DFT results

Within r2SCAN molecular dynamics, one impact of a neutral 25 eV Ar atom on amorphous HfO₂ surface with 6.7 OH per square nanometre (incident along the normal, on a line that passes 1.81 Å from H 0.8 Å below the top and 1.95 Å from O 1.2 Å below the top, slab at 0 K) (remark: not checked against measurements; the total energy wasn't well conserved; one trajectory, not a mean; a learned potential made the glass) is found to have a kinetic energy of the scattered Ar of 10.93 eV and an E_out/Ein for reflected Ar of 43.7 %.

Within PBEsol molecular dynamics, one impact of a neutral 25 eV Ar atom on (0001) surface of β-Si₃N₄ bearing 6.0 F and 6.0 NH per nm² (incident along the normal, on a line that passes 0.15 Å from H 0.7 Å above the top and 0.52 Å from N 0.2 Å below the top, slab at 0 K) (remark: not checked against measurements; one trajectory, not a mean) is found to have a kinetic energy of the scattered Ar of 2.18 eV and an E_out/Ein for reflected Ar of 8.7 %.

Within r2SCAN molecular dynamics, one impact of a neutral 25 eV Ar atom on partially F-substituted H–Si(111), one H per top Si atom before 7.8 H→F exchanges per nm² (incident along the normal, aimed at a point 0.1 Å from the highest Si atom, on a line that passes 0.10 Å from F 1.6 Å above the top and 0.10 Å from Si at the top, slab at 0 K) (remark: not checked against measurements; one trajectory, not a mean) is found to have a kinetic energy of the scattered Ar of 0.44 eV, an E_out/Ein for reflected Ar of 1.8 %, an exit angle of the scattered Ar from the surface normal of 36 ° and a change in flight direction of the Ar projectile on reflection of 144 °.

One impact of a neutral 75 eV Ar atom on adsorbate-free Ru(0001) (incident along the normal, aimed at a point 0.1 Å from the highest Ru atom, on a line that passes 0.10 Å from Ru at the top and 1.48 Å from Ru 2.0 Å below the top, slab at 0 K) was studied in r2SCAN molecular dynamics (remark: one trajectory, not a mean), where its kinetic energy of the scattered Ar equals 18.42 eV, its E_out/Ein for reflected Ar equals 24.6 %, its exit angle of the scattered Ar from the surface normal equals 16 ° and its change in flight direction of the Ar projectile on reflection equals 164 °.

One impact of a neutral 15 eV Ar atom on WS₂ in the monolayer limit (incident along the normal, aimed at a point 0.1 Å from the middle of the widest gap between the top atoms, on a line that passes 1.73 Å from S at the top and 1.87 Å from S at the top, slab at 0 K) was studied in r2SCAN molecular dynamics (remark: not checked against measurements; one trajectory, not a mean), where its kinetic energy of the scattered Ar equals 8.21 eV, its E_out/Ein for reflected Ar equals 54.7 %, its exit angle of the scattered Ar from the surface normal equals 1 ° and its change in flight direction of the Ar projectile on reflection equals 179 °.